Calculated properties

- Ru at the Σ19 (116)[1-10] symmetric tilt grain boundary in bcc Mo, most compressed Mo substitutional site, solute coverage 1/0.61 nm⁻²: DFT (r2SCAN) (remark: this method missed its lab check) solute binding energy relative to a substitutional site in bulk Mo, negative if bound -1.17 eV